At the GGA-PBE level, Ca2AgAuP2 (space group P-6m2) (on the lattice of Sr2AgAuP2) shows an average nearest-neighbor distance of 2.793 Å and a mean distance between the calcium site and the 12 closest atoms of 3.308 Å.
According to GGA-PBE, Pb2HfNbO6 (space group P4/mmm) (+2.25% shear strain between [110] and [001]) has an average nearest-neighbor distance of 2.174 Å, a smallest first-neighbour distance of oxygen of 2.035 Å and a longest O bond length in the first coordination shell of 2.095 Å.
At the GGA-PBEsol level, M'-yttrium orthotantalate (space group P2/c) (+3% biaxial strain in the (100) plane, other dimensions held) shows an average nearest-neighbor distance of 1.996 Å, a smallest first-neighbour distance of oxygen of 1.886 Å and a longest O bond length in the first coordination shell of 2.013 Å.
According to rev-vdW-DF2, Zn3GeO4 (space group Cm) (on the lattice of Sn3GeO4) has an average nearest-neighbor distance of 1.966 Å and a mean distance between the zinc site and the 4 closest atoms of 2.128 Å.
At the GGA-PBEsol level, a two-dimensional (2D) nanosheet of lutetium trichloride (remark: doubtful) shows an average nearest-neighbor distance of 2.563 Å and a mean distance between the lutetium site and the 6 closest atoms of 2.563 Å.
According to rev-vdW-DF2, ordered GeS0.5Se0.5 (space group P21/m) (+3.6% biaxial strain in the (001) plane, other dimensions held) has an average nearest-neighbor distance of 2.498 Å, a smallest first-neighbour distance of germanium of 2.437 Å and a longest Ge bond length in the first coordination shell of 2.623 Å.
According to GGA-PBEsol, PbCd5S3Se3 (space group Cm) (+0.75% shear strain between [100] and [010]) has an average nearest-neighbor distance of 2.571 Å, a smallest first-neighbour distance of lead of 2.736 Å and a longest Pb bond length in the first coordination shell of 2.921 Å.
At the GGA-PBE level, double perovskite LiLa2RuO6 (+1.5% uniaxial strain along [010], other dimensions held) (remark: not the ground state) shows an average nearest-neighbor distance of 2.076 Å, a smallest first-neighbour distance of ruthenium of 1.971 Å and a longest Ru bond length in the first coordination shell of 1.985 Å.
At the GGA-PBEsol level, Ti2Te3 (space group P-31c) (on the lattice of Cr2Te3) shows an average nearest-neighbor distance of 2.740 Å and an average Ti-site bond length (first coordination sphere) of 2.777 Å.
According to GGA-PBEsol, Mo3Ga (space group Pm-3n) (on the lattice of Cr3Ga) has an average nearest-neighbor distance of 2.334 Å and a mean distance between the molybdenum site and the 14 closest atoms of 2.635 Å.
According to GGA-PBEsol, ZrTiO4 (space group I-4m2) (+1% uniaxial strain along [110], other dimensions held) has an average nearest-neighbor distance of 1.985 Å, a smallest first-neighbour distance of oxygen of 1.968 Å and a longest O bond length in the first coordination shell of 2.170 Å.
According to GGA-PBE, calcium hydride bromide (space group P63/mmc) (on the lattice of CaHI) has an average nearest-neighbor distance of 2.674 Å and a mean distance between the bromine site and the 12 closest atoms of 3.346 Å.
According to GGA-PBEsol, RhPt (space group P4/mmm) (+1.6% biaxial strain in the (110) plane, other dimensions held) has an average nearest-neighbor distance of 2.742 Å, a smallest first-neighbour distance of rhodium of 2.742 Å and a longest Rh bond length in the first coordination shell of 2.763 Å.
At the GGA-PBE level, AlInSiGeO7 (space group P1) (on the lattice of ScInSiGeO7) shows an average nearest-neighbor distance of 1.784 Å and a mean distance between the aluminum site and the 6 closest atoms of 2.035 Å.
According to GGA-PBE, Pt4Bi7Sb (space group R3) (+5.4% shear strain between [1-100] and [11-20]) has an average nearest-neighbor distance of 2.776 Å, a smallest first-neighbour distance of platinum of 2.706 Å and a longest Pt bond length in the first coordination shell of 2.911 Å.
At the GGA-PBEsol level, NaPdPSe4 (space group I4/mcm) (-1.5% biaxial strain in the (100) plane, other dimensions held) shows an average nearest-neighbor distance of 2.380 Å, a smallest first-neighbour distance of palladium of 2.433 Å and a longest Pd bond length in the first coordination shell of 2.433 Å.
According to PBE+D3(BJ), WMo2VTe8 (space group Pm) (+2.4% biaxial strain in the (001) plane, other dimensions held) has an average nearest-neighbor distance of 2.727 Å, a smallest first-neighbour distance of tellurium of 2.666 Å and a longest Te bond length in the first coordination shell of 2.858 Å.
According to GGA-PBEsol, HfSiO4 (space group C2221) (on the lattice of GeSiO4) has an average nearest-neighbor distance of 1.681 Å and a mean distance between the hafnium site and the 4 closest atoms of 1.936 Å.
According to GGA-PBE, Ti2Pd (space group I4/mmm) (on the lattice of Hf2Pd) has an average nearest-neighbor distance of 2.921 Å and a mean distance between the titanium site and the 14 closest atoms of 3.141 Å.
According to GGA-PBEsol, TiTa8AlC6 (space group P-6m2) (+2.4% biaxial strain in the (0001) plane, other dimensions held) has an average nearest-neighbor distance of 2.305 Å, a smallest first-neighbour distance of carbon of 2.183 Å and a longest C bond length in the first coordination shell of 2.264 Å.
At the GGA-PBEsol level, CaMn2Sb2 (space group P-3m1) (-2.4% biaxial strain in the (0001) plane, other dimensions held) shows an average nearest-neighbor distance of 2.672 Å, a smallest first-neighbour distance of antimony of 2.566 Å and a longest Sb bond length in the first coordination shell of 2.658 Å.
At the GGA-PBE level, a sheet of SnMgO2 shows an average nearest-neighbor distance of 2.066 Å, a thickness t measured between outermost atomic centres of 1.475 Å, a unit-cell parameter a of 3.936 Å and a mean distance between the magnesium site and the 4 closest atoms of 1.999 Å.
According to DFT-LDA, SrPbTiSnO6 (space group Pmm2) (+3% biaxial strain in the (001) plane, other dimensions held) has an average nearest-neighbor distance of 2.066 Å, a smallest first-neighbour distance of strontium of 2.652 Å and a longest Sr bond length in the first coordination shell of 3.052 Å.
According to r²SCAN, La2TiO5 (space group Pnma) (+2.4% uniaxial strain along [100], other dimensions held) has an average nearest-neighbor distance of 2.083 Å, a smallest first-neighbour distance of titanium of 1.794 Å and a longest Ti bond length in the first coordination shell of 2.032 Å.